Computed values

Formula	Space group	Functional	Remark	Enthalpy of mixing ΔH_mix from the Fm-3m end members Ba2ZrTaO6 and Sr2ZrTaO6 [meV/atom]
cubic TaZrSrBaO6	F-43m	SG4	doubtful: the cell and its end members may not have kept one structure	2.220